Calculated properties

When Sc6ZrTiO2 in Cm is calculated with GGA-PBEsol, the energy of formation is -1.19 eV per atom.
We ran DFT-LDA on AuAlS₂ in P4₂/m (remark: doubtful: it includes the strain energy of another functional's geometry) and found that its energy of formation is -0.64 eV per atom.
When CsKNa₂Zn₄P₄ in I4mm is calculated with PET-OMAD-S (machine-learned potential), the energy of formation is -0.39 eV per atom.
When Cd₂Sn₂HgTe₅ in P-1 (P-1 order with 44% unlike pairs) is calculated with PET-OMAD-S (machine-learned potential), the energy of formation is -0.25 eV per atom.
When K₂Ru₄As₃P in Amm2 is calculated with r²SCAN, the energy of formation is -0.56 eV per atom.
We ran r²SCAN on W₃CP in Cmcm and found that its energy of formation is 0.02 eV per atom.
When SmPd₃B in Pm-3m is calculated with r²SCAN, the energy of formation is -0.52 eV per atom.
When W₄IrRhAl₆ in P-3m1 is calculated with PET-OMAD-S (machine-learned potential), the energy of formation is -0.32 eV per atom.
We ran PET-MAD-S 1.6 (machine-learned potential) on Cs₃H₂F in Cmcm and found that its energy of formation is -1.11 eV per atom.
We ran PET-MAD-S 1.6 (machine-learned potential) on ZrRh₆Au₂ in Immm and found that its energy of formation is -0.25 eV per atom.
When C₅FeSe₅ in C2/c is calculated with r²SCAN (remark: doubtful: it includes the strain energy of another functional's geometry), the energy of formation is 0.97 eV per atom.
We ran DFT-LDA on C₁₀H₁₂N₂O₄ in P-1 (remark: doubtful: it includes the strain energy of another functional's geometry) and found that its energy of formation is -0.50 eV per atom.
When K₂SnBrI₃ in I4mm is calculated with PET-OMat-S (machine-learned potential), the energy of formation is -1.20 eV per atom.
When OsPt₄Ni₃ in I4/mmm is calculated with r²SCAN, the energy of formation is 0.01 eV per atom.
We ran HSE on La₂GaTe in Cmcm and found that its energy of formation is -1.26 eV per atom.
When MgTa₂S₄ in Imm2 is calculated with DFT-LDA (remark: doubtful: it includes the strain energy of another functional's geometry), the energy of formation is -1.41 eV per atom.
We ran r²SCAN on Au2HfS2Se in C2/m (remark: doubtful: it includes the strain energy of another functional's geometry) and found that its energy of formation is -0.75 eV per atom.
When Ag8Li in P-3m1 is calculated with GGA-PBEsol, the energy of formation is -0.03 eV per atom.
We ran r²SCAN on La₂W in I4/mmm and found that its energy of formation is 0.62 eV per atom.
When SrCaIrRh₃ in R3m is calculated with optB88-vdW (remark: doubtful: it includes the strain energy of another functional's geometry), the energy of formation is -0.43 eV per atom.
We ran PET-OMat-S (machine-learned potential) on Ni2Ge3Si in Aem2 and found that its energy of formation is -0.20 eV per atom.
When Ag5Sn2 in P4/mmm is calculated with MACE-MPA-0 (machine-learned potential), the energy of formation is 0.05 eV per atom.
When Be₂Ag₄SiGeSe₈ in Amm2 is calculated with DFT-LDA (remark: doubtful: it includes the strain energy of another functional's geometry), the energy of formation is -0.25 eV per atom.
When NiAg4 in I4/mmm is calculated with MS0 (remark: doubtful: it includes the strain energy of another functional's geometry), the energy of formation is 0.15 eV per atom.
We ran GGA-PBEsol on Fe₅Co₂Pt₂Ni in P4mm and found that its energy of formation is -0.07 eV per atom.
We ran HSE on BaPbSc₄O₈ in F-43m and found that its energy of formation is -3.16 eV per atom.
When In₂B₄PSb₅ in P3m1 is calculated with GGA-PBEsol, the energy of formation is 0.34 eV per atom.
When In7Bi2 in P-31m is calculated with HSE (remark: doubtful: it includes the strain energy of another functional's geometry), the energy of formation is 0.04 eV per atom.
When Ta3Nb2CN4 in P3m1 is calculated with SG4, the energy of formation is -1.10 eV per atom.
We ran rSCAN on RuIn₃ in P4₂/mnm (remark: doubtful: it includes the strain energy of another functional's geometry) and found that its energy of formation is -0.23 eV per atom.
We ran r²SCAN on AuRhSe₂ in P6₃/mmc and found that its energy of formation is -0.37 eV per atom.
When B₅Al₂Sb₇ in I-4m2 is calculated with GGA-PBEsol, the energy of formation is 0.35 eV per atom.